Simulation summary

We ran binary-encounter-Bethe (BEB) theory on Hartree-Fock orbitals with an ωB97M-V threshold on gaseous Al(iBu)Cl2 (name: dichloro(isobutyl)aluminium) (remark: not checked against measurements) and found that its electron-impact ionization rate coefficient (Maxwellian electrons, kT = 2 eV) is 2.7e-16 m³/s, its electron-impact ionization rate coefficient (Maxwellian electrons, kT = 3 eV) is 2.8e-15 m³/s, its electron-impact ionization rate coefficient (Maxwellian electrons, kT = 5 eV) is 2.1e-14 m³/s and its electron-impact ionization rate coefficient (Maxwellian electrons, kT = 10 eV) is 1.2e-13 m³/s.
When gaseous SnH2(C2H4) (name: (ethylene)dihydridotin) is calculated with binary-encounter-Bethe (BEB) theory on Hartree-Fock orbitals with an ωB97M-V threshold (remark: not checked against measurements), the electron-impact ionization rate coefficient (Maxwellian electrons, kT = 2 eV) is 8.6e-16 m³/s, the electron-impact ionization rate coefficient (Maxwellian electrons, kT = 3 eV) is 4.9e-15 m³/s, the electron-impact ionization rate coefficient (Maxwellian electrons, kT = 5 eV) is 2.4e-14 m³/s and the electron-impact ionization rate coefficient (Maxwellian electrons, kT = 10 eV) is 9.6e-14 m³/s.